Simulation summary

| Compound | Space group | Case | Theory | Remark | Result |
|---|---|---|---|---|---|
| SnZrSSe3 | - | 2D sheet, +3.6% uniaxial strain along the shortest lattice vector, other dimensions fixed | DFT (PBE) | - | mean nearest-neighbour distance 2.638 angstrom; vertical height h between the lowest and highest atoms 3.230 angstrom; minimum distance from Zr to its nearest neighbors 2.495 angstrom; longest Zr–neighbour distance in the first coordination sphere 2.826 angstrom |
| Mo2TiC3 | P-6m2 | under biaxial strain of +4.5% in the (0001) plane, other dimensions fixed | DFT (PBE) | - | mean nearest-neighbour distance 2.232 angstrom; minimum distance from Mo to its nearest neighbors 2.202 angstrom; longest Mo–neighbour distance in the first coordination sphere 2.284 angstrom |
| CaBa2TeO6 | I4/m | - | DFT (PBEsol) | doubtful | mean nearest-neighbour distance 2.151 angstrom; cell parameter along the c axis 8.399 angstrom; Te-site bond length averaged over the 6 nearest neighbours 1.939 angstrom |
| AlCuTi2 | Pmmm | shear strain of +3% between the [001] and [100] directions | DFT (PBE) | - | mean nearest-neighbour distance 2.659 angstrom; minimum distance from Ti to its nearest neighbors 2.634 angstrom; longest Ti–neighbour distance in the first coordination sphere 2.909 angstrom |
| NbAsBr | - | 2D sheet | DFT (PBEsol) | - | mean nearest-neighbour distance 2.592 angstrom; vertical height h between the lowest and highest atoms 3.391 angstrom; lattice parameter along the a axis 3.451 angstrom; Nb-site bond length averaged over the 6 nearest neighbours 2.618 angstrom |
| InGaAlP3 | P3m1 | on the lattice of InGaAlAs3 | DFT (r2SCAN) | - | mean nearest-neighbour distance 2.475 angstrom; P-site bond length averaged over the 4 nearest neighbours 2.521 angstrom |
| TaVCN | R3m | on the lattice of TaNbCN | DFT (PBEsol) | - | mean nearest-neighbour distance 2.151 angstrom; V-site bond length averaged over the 6 nearest neighbours 2.212 angstrom |
| WS2 | - | 2D sheet, uniaxially strained by -0.5% along a shortest lattice vector | DFT (r2SCAN) | - | mean nearest-neighbour distance 2.406 angstrom; vertical height h between the lowest and highest atoms 3.122 angstrom; minimum distance from W to its nearest neighbors 2.406 angstrom; longest W–neighbour distance in the first coordination sphere 2.411 angstrom; lateral strain ε_lat (in-plane) 0.116 % |
| ζ-Mn2N | - | uniaxial ε_[001] = +2.4%, ε_⊥ = 0 | DFT (PBE) | - | mean nearest-neighbour distance 1.934 angstrom; minimum distance from Mn to its nearest neighbors 1.934 angstrom; longest Mn–neighbour distance in the first coordination sphere 1.971 angstrom |
| SnMg2GeO6 | R3 | cell parameters taken from Mg2TiGeO6 | DFT (PBE) | - | mean nearest-neighbour distance 1.948 angstrom; Sn-site bond length averaged over the 6 nearest neighbours 2.072 angstrom |
| Sn4NbSc | I422 | under biaxial strain of +1.5% in the (110) plane, other dimensions fixed | DFT (PBEsol) | - | mean nearest-neighbour distance 2.937 angstrom; minimum distance from Sn to its nearest neighbors 2.974 angstrom; longest Sn–neighbour distance in the first coordination sphere 3.740 angstrom |
| Sn3CuAu2 | P-3m1 | uniaxial ε_[1-100] = +2%, ε_⊥ = 0 | DFT (PBEsol) | - | mean nearest-neighbour distance 2.713 angstrom; minimum distance from Sn to its nearest neighbors 2.762 angstrom; longest Sn–neighbour distance in the first coordination sphere 2.873 angstrom |
| ZrMgY2O6 | P2_1/c | cell parameters taken from Y2CdZrO6 | DFT (PBE) | - | mean nearest-neighbour distance 2.153 angstrom; Mg-site bond length averaged over the 4 nearest neighbours 2.115 angstrom |
| tetragonal WO3 | P4/nmm | under biaxial strain of -3% in the (001) plane, other dimensions fixed | DFT (PBEsol) | - | mean nearest-neighbour distance 1.806 angstrom; minimum distance from O to its nearest neighbors 1.754 angstrom; longest O–neighbour distance in the first coordination sphere 1.858 angstrom |
| BiSb3SeTe5 | Cm | +2.4% biaxial strain in the (100) plane, other dimensions held | PBE+D3(BJ) | - | mean nearest-neighbour distance 3.000 angstrom; minimum distance from Sb to its nearest neighbors 2.831 angstrom; longest Sb–neighbour distance in the first coordination sphere 3.245 angstrom |
| WNbS2Te2 | P-6m2 | shear strain of +2.25% between the [11-20] and [0001] directions | r2SCAN+rVV10 | - | mean nearest-neighbour distance 2.616 angstrom; minimum distance from S to its nearest neighbors 2.447 angstrom; longest S–neighbour distance in the first coordination sphere 2.449 angstrom |
| Ga2SeS | R3m | +2.25% shear strain between [1-100] and [0001] | PBE+D3(BJ) | - | mean nearest-neighbour distance 2.408 angstrom; minimum distance from S to its nearest neighbors 2.370 angstrom; longest S–neighbour distance in the first coordination sphere 2.372 angstrom |
| Hg2STe | Pmmn | on the lattice of Pb2STe | DFT (PBEsol) | - | mean nearest-neighbour distance 2.787 angstrom; Hg-site bond length averaged over the 6 nearest neighbours 3.076 angstrom |
| BaGe | Cmcm | cell parameters taken from BaPb | DFT (PBEsol) | - | mean nearest-neighbour distance 3.205 angstrom; Ge-site bond length averaged over the 2 nearest neighbours 2.840 angstrom |
| In4Al2P3As3 | Pmm2 | -3% biaxial strain in the (001) plane, other dimensions held | DFT (PBEsol) | - | mean nearest-neighbour distance 2.446 angstrom; minimum distance from P to its nearest neighbors 2.359 angstrom; longest P–neighbour distance in the first coordination sphere 2.503 angstrom |
| AlPt | P4/mmm | cell parameters taken from PtFe | DFT (PBE) | - | mean nearest-neighbour distance 2.655 angstrom; Al-site bond length averaged over the 10 nearest neighbours 2.673 angstrom |
| HfSi2C3 | P3m1 | on the lattice of GeSi2C3 | DFT (PBE) | - | mean nearest-neighbour distance 1.768 angstrom; Hf-site bond length averaged over the 3 nearest neighbours 2.006 angstrom |
| Ga3Sn5 | C2/m | cell parameters taken from In5Ga3 | DFT (PBEsol) | - | mean nearest-neighbour distance 3.122 angstrom; Sn-site bond length averaged over the 12 nearest neighbours 3.190 angstrom |
| ZrHfS4 | P2/m | under biaxial strain of +2% in the (100) plane, other dimensions fixed | PBE+D3(BJ) | - | mean nearest-neighbour distance 2.558 angstrom; minimum distance from Hf to its nearest neighbors 2.554 angstrom; longest Hf–neighbour distance in the first coordination sphere 2.558 angstrom |
| SnO | - | sheet, +2.4% uniaxial strain in its plane, at right angles to a shortest lattice vector | DFT (PBEsol) | - | mean nearest-neighbour distance 2.213 angstrom; vertical height h between the lowest and highest atoms 2.352 angstrom; minimum distance from O to its nearest neighbors 2.213 angstrom; longest O–neighbour distance in the first coordination sphere 2.238 angstrom; lateral strain ε_lat (in-plane) -2.545 % |
| SiO2 | P6_222 | under biaxial strain of +3% in the (0001) plane, other dimensions fixed | DFT (PBE) | - | mean nearest-neighbour distance 1.647 angstrom; minimum distance from O to its nearest neighbors 1.647 angstrom; longest O–neighbour distance in the first coordination sphere 1.647 angstrom |
| W2SSe3 | P3m1 | +1.5% biaxial strain in the (0001) plane, other dimensions held | PBE+D3(BJ) | - | mean nearest-neighbour distance 2.505 angstrom; minimum distance from S to its nearest neighbors 2.431 angstrom; longest S–neighbour distance in the first coordination sphere 2.431 angstrom |
| TiHf2Se4Te2 | P3m1 | cell parameters taken from Hf2ZrSe4Te2 | r2SCAN+D3(BJ) | - | mean nearest-neighbour distance 2.717 angstrom; Ti-site bond length averaged over the 6 nearest neighbours 2.616 angstrom |
| Li2Mg3As2Te | P4/mmm | on the lattice of Li2Mg3As2Se | DFT (PBE) | - | mean nearest-neighbour distance 2.727 angstrom; Te-site bond length averaged over the 6 nearest neighbours 2.754 angstrom |
| Sr2TiSnO6 | P4/mmm | +1.12% shear strain between [001] and [100] | DFT (PBEsol) | - | mean nearest-neighbour distance 2.129 angstrom; minimum distance from Sn to its nearest neighbors 1.995 angstrom; longest Sn–neighbour distance in the first coordination sphere 2.034 angstrom |
| Lu2YLaO6 | R32 | cell parameters taken from LaYSc2O6 | DFT (PBE) | - | mean nearest-neighbour distance 2.140 angstrom; Lu-site bond length averaged over the 6 nearest neighbours 2.126 angstrom |
| MgLaGe | I4_1md | cell parameters taken from LaAlGe | DFT (r2SCAN) | - | mean nearest-neighbour distance 2.740 angstrom; Mg-site bond length averaged over the 3 nearest neighbours 2.492 angstrom |